With r2SCAN, we obtain for a neutral Pb vacancy (site 3 of 4) in Pb7S5Se2 (R-3m) (42-atom cell, from the pure elements) a defect formation energy of 2.45 eV.

With r2SCAN, we obtain for a neutral vacant Sn site (VSn) in LiSnAs (R-3m) (vs. pure elements, 24 atoms/cell) (remark: doubtful) a defect formation energy of 1.29 eV.

With r²SCAN+D3(BJ)-ATM, we obtain for a neutral vacant Ag site (VAg) in KAgSe (P4/nmm) (vs. pure elements, 24 atoms/cell) a defect formation energy of 0.77 eV.

With r2SCAN, we obtain for a neutral vacant Zr site (VZr) (17-fold site) in Zr5Sn3C (P6_3/mcm) (vs. pure elements, 36 atoms/cell) a defect formation energy of 4.14 eV.

With rev-vdW-DF2, we obtain for a neutral vacant Cu site (VCu) in BaCu2GeS4 (P3_121) (vs. pure elements, 24 atoms/cell) (remark: doubtful: it includes the strain energy of another functional's geometry) a defect formation energy of 0.86 eV.

With HSE06, we obtain for a neutral vacant In site (VIn) in BaIn4Ga3 (P4/mmm) (vs. pure elements, 32 atoms/cell) (remark: doubtful: it includes the strain energy of another functional's geometry) a defect formation energy of 0.55 eV.

Calculations on a neutral Ga-on-Sb antisite (GaSb) in In2GaPSb2 (I-4m2) (vs. pure elements, 30 atoms/cell) with HSE06 (remark: doubtful: it includes the strain energy of another functional's geometry) yield a defect formation energy of 1.57 eV.

With MACE-MPA-0 (machine-learned potential), we obtain for a neutral Pt vacancy (site 3 of 3) in Pt5Ag3 (Cm) (32-atom cell, Pt-rich) a defect formation energy of 1.44 eV.

With HSE06, we obtain for a neutral Sc-on-Zn antisite in Sc2HfZn6 (P6/mmm) (27-atom cell, from the pure elements) (remark: doubtful: it includes the strain energy of another functional's geometry) a defect formation energy of 1.42 eV.

Calculations on a neutral Hf-on-Cu antisite (HfCu) in Hf4CuZn (P4/mcc) (vs. pure elements, 24 atoms/cell) with BLYP (remark: doubtful: it includes the strain energy of another functional's geometry) yield a defect formation energy of 1.48 eV.

With vdW-DF-cx, we obtain for a neutral In-on-Sc antisite (InSc) in Sc2Ru3In (Cmmm) (vs. pure elements, 24 atoms/cell) (remark: doubtful: it includes the strain energy of another functional's geometry) a defect formation energy of 1.37 eV.

Calculations on a neutral vacant Zr site (VZr) (site 2 of 3) in Zr3Ta2WC6 (P1) (vs. pure elements, 36 atoms/cell) with r2SCAN (remark: doubtful: it includes the strain energy of another functional's geometry) yield a defect formation energy of 5.55 eV.

Calculations on a neutral Pt-on-Ge antisite (site 1 of 4) in Pt4Ni4Ge5Si3 (Cm) (32-atom cell, from the pure elements) with HSE06 (remark: doubtful: it includes the strain energy of another functional's geometry) yield a defect formation energy of 0.68 eV.

With SevenNet-l3i5 (machine-learned potential), we obtain for a neutral Au-on-Cu antisite in MnAu5Cu2 (Pbam) (32-atom cell, from the pure elements) a defect formation energy of -0.02 eV.

Calculations on a neutral vacant Te site (VTe) (site 3 of 8) in BeCd2Zn5Te8 (R3m) (vs. pure elements, 48 atoms/cell) with MACE-MPA-0 (machine-learned potential) yield a defect formation energy of 2.66 eV.

With r2SCAN, we obtain for a neutral Si-on-Sn antisite (SiSn) in SnGe2Si7 (Imm2) (vs. pure elements, 50 atoms/cell) a defect formation energy of -0.44 eV.

Calculations on a neutral vacant Ni site (VNi) in IrNiCu2Al4 (Cmm2) (vs. pure elements, 32 atoms/cell) with AM05 (remark: doubtful: it includes the strain energy of another functional's geometry) yield a defect formation energy of 2.02 eV.

Calculations on a neutral vacant Pt site (VPt) in FeCo3Pt4 (I4/mmm) (vs. pure elements, 32 atoms/cell) with PBEsol yield a defect formation energy of 2.38 eV.

Calculations on a neutral Cu-on-As antisite (CuAs) (4-fold site) in Ca2AgCu4As3 (P-4m2) (vs. pure elements, 30 atoms/cell) with PBEsol yield a defect formation energy of 1.30 eV.

With SevenNet-l3i5 (machine-learned potential), we obtain for a neutral Si vacancy (site 2 of 5) in SnSi5C4Ge2 (Pm) (24-atom cell, from the pure elements) a defect formation energy of 0.53 eV.

With PET-OMat-S (machine-learned potential), we obtain for a neutral vacant In site (VIn) in CaIn2Bi (P4/mmm) (vs. pure elements, 32 atoms/cell) a defect formation energy of 0.45 eV.

Calculations on a neutral vacant Ni site (VNi) in ScNi4As2 (P4_2/mnm) (vs. pure elements, 28 atoms/cell) with PBEsol yield a defect formation energy of 0.92 eV.

With MS1, we obtain for a neutral vacant Mo site (VMo) in MoCo2Ni (I4/mmm) (vs. pure elements, 32 atoms/cell) (remark: doubtful: it includes the strain energy of another functional's geometry) a defect formation energy of 1.18 eV.

With rVV10, we obtain for a neutral vacant Sn site (VSn) (site 1 of 3) in TiSn3S5Se3 (P1) (vs. pure elements, 24 atoms/cell) a defect formation energy of 2.53 eV.

Calculations on a neutral vacant Te site (VTe) in AgCuIn2Se2Te2 (C2) (vs. pure elements, 32 atoms/cell) with vdW-DF-C09 (remark: doubtful: it includes the strain energy of another functional's geometry) yield a defect formation energy of 1.69 eV.

Calculations on a neutral Se vacancy (site 1 of 5) in SnGe7Se7Te (Pmm2) (32-atom cell, from the pure elements) with LDA (remark: doubtful: it includes the strain energy of another functional's geometry) yield a defect formation energy of 2.95 eV.

Calculations on a neutral Zr-on-Ir antisite in CaZrIr2 (P4/mmm) (32-atom cell, from the pure elements) with PBEsol yield a defect formation energy of 2.40 eV.

Calculations on a neutral vacant Ba site (VBa) (8-fold site) in Ba3CaMg2 (P4/mmm) (vs. pure elements, 24 atoms/cell) with MACE-MPA-0 (machine-learned potential) yield a defect formation energy of 1.38 eV.

With PBEsol, we obtain for a neutral Ga vacancy (next to 1 Ga and 3 S) in a sheet of Ga2TeS (48-atom cell, from the pure elements) (remark: doubtful) a defect formation energy of 2.50 eV.

Calculations on a neutral vacant S site (VS) (site 2 of 4) in Zr3S4Te2 (P3m1) (vs. pure elements, 36 atoms/cell) with rev-vdW-DF2 (remark: doubtful: it includes the strain energy of another functional's geometry) yield a defect formation energy of 4.11 eV.

With optB88-vdW, we obtain for a neutral Pd-on-Bi antisite (PdBi) in TaPd6Bi (P4/mmm) (vs. pure elements, 32 atoms/cell) (remark: doubtful: it includes the strain energy of another functional's geometry) a defect formation energy of -1.24 eV.

Calculations on a neutral Ga vacancy in ScAuGa (P63/mmc) (36-atom cell, from the pure elements) with PET-OMat-S (machine-learned potential) yield a defect formation energy of 1.51 eV.